We ran r2SCAN on a substitutional Ge impurity at the Ga site in GaCoFeHf (F$\bar{4}$3m) (site fraction 1/8) and found that its lattice constant a is 5.956 Å, its mean distance from the doped site to its 8 nearest neighbours is 2.565 Å and its change in volume per atom is -0.114 %. When the (100) surface of Mg4CuZn (I422) (16.4 Å film) is calculated with HSE06, the computed band gap is 0.00 eV. When the (001) facet of Cu$_8$AgPt$_3$ (C2/m) (thickness t = 12.8 Å) is calculated with HSE06 (remark: doubtful: the cells may differ in a second way, such as a distortion that only some of them made, so their differences needn't come from the stated change), the work function is 4.67 eV. We ran HSE06 on BiSnGa (Cm) and found that its density of states within about 0.4 eV of the Fermi level is 0.431 states/eV per atom. When the (100) facet of ZrCa$_2$O$_4$ (Pbam) (thickness t = 8.5 Å) is calculated with HISS (remark: doubtful: it includes the strain energy of another functional's geometry), the surface energy is 1.56 J/m². We ran r2SCAN on a neutral Cu-on-Al antisite (next to 10 Al, 1 Cu and 1 Mo) in Al$_{10}$CuMo (P$\bar{1}$) (calculated in a cell of 36 atoms) and found that its density of states within about 0.4 eV of the Fermi level is 0.450 states/eV per atom. We ran vdW-DF-cx on a neutral Sr vacancy in CuRh$_2$Sr$_3$ (R$\bar{3}$c) (pure-element reservoirs, 24-atom supercell) (remark: doubtful: it includes the strain energy of another functional's geometry) and found that its formation energy is 2.60 eV. We ran LDA on ScY$_2$Mg (P4mm) and found that its density of states within about 0.4 eV of the Fermi level is 1.456 states/eV per atom.